Calculated properties

Crystal; Symmetry; Case; Functional; Remark; Result
divanadium nitride; No. 162; Al-for-N substitution (Al_N), most stable of the symmetry-inequivalent sites, chemical-potential limits from the pure elements or the onset of spontaneous vacancies, other compounds neglected; PBEsol on r2SCAN geometries; not checked against measurements; "solution energy of Al under V-rich conditions, relative to bulk Al 4.14 eV; solution energy of Al under N-rich conditions, relative to bulk Al 7.51 eV"
TiAl3; I4/mmm; C trapped at a vacancy of Ti, C next to 4 Al and 1 Ti, including the vacancy's formation, C taken from diamond, removed Ti referred to the pure element; RPBE on rescaled r2SCAN geometries; "not checked against measurements; a site further from the vacancy may bind it more"; E_sol (no ZPE) 3.22 eV
titanium monosilicide; No. 62; bound N–vacancy pair, with the vacancy on the Si site,, N coordination: 5 Ti, incl. E_f(V_Si) vs. elemental Si, N source: N2 gas; DFT-r2SCAN; not checked against measurements; "E_sol (no ZPE) 0.72 eV; heat of solution with zero-point correction 0.72 eV"
a-SiOₓ, x = 1.5, with a single Cu interstitial; -; q = +1, midgap Fermi level, mean over the most stable site in each supercell; PBEsol on r2SCAN geometries; "not checked against measurements; the glass is a bond-switching model; the glass settled further in some cells"; "solution energy relative to bulk Cu 2.43 eV; formation energy with μ_Cu set to the energy of an isolated Cu atom -1.65 eV"